intermetallic Pd3AgZn(001) surface [C2/m, no. 12], 7.0 Å film by PBEsol => calculated energy gap 0.00 eV
niobium selenide Nb2Se [C2/m, no. 12], (100) facet, 6.9 Å film by MS0 => calculated energy gap 0.00 eV
chromium diarsenide [C2/m, no. 12] by rev-vdW-DF2+SOC => calculated energy gap 0.00 eV
ordered Cs0.5K0.5NaTe [P-3m1, no. 164] by sX-LDA => calculated energy gap 2.16 eV
Ga2BN3 [Imm2], (100) surface, 8.8 Å film by HSE12s => calculated energy gap 3.27 eV
MgGa2S2Te2 [P1] by HSE06 => calculated energy gap 2.64 eV
hafnium nitride Hf5N4 [I4/m, no. 87], (101) facet, 11.5 Å film by LDA => calculated energy gap 0.00 eV
lutetium palladium silicide LuPd2Si [Pnma, no. 62], (100) facet, 7.1 Å film by HSE06 => calculated energy gap 0.00 eV